{"compound": "Co3Pd2 intermetallic", "space_group": "C2/m, no. 12", "method": "MACE-MPA-0 (machine-learned potential)", "bulk modulus [GPa]": 184}